Computed values

aluminium nitride (AlN), gallium-nitrogen pair (Ga_{Al}–N_{i}), charge +1, spin 1, about Cs symmetry, nucleus: Al with 4 N at 1.85 to 1.90 Å, 1.9 Å from the atom with the most spin by r²SCAN on HSE06 geometries (remark: the isotropic part lacks core polarization) => isotropic component of the aluminum-27 hyperfine interaction 22.0 MHz, ²⁷Al anisotropic hyperfine constant b (A∥ = a + 2b) 4.12 MHz
α-aluminum(III) oxide [R-3c], germanium-hafnium pair (Ge_{Al}–Hf_{Al}), charge -1, spin 1/2, about C3 symmetry, nucleus: Al with 6 O at 1.86 to 1.99 Å, 3.33 Å from the atom with the most spin by PBEsol on HSE06 geometries (remark: the isotropic part lacks core polarization) => isotropic component of the aluminum-27 hyperfine interaction -0.58 MHz, ²⁷Al anisotropic hyperfine constant b (A∥ = a + 2b) 1.05 MHz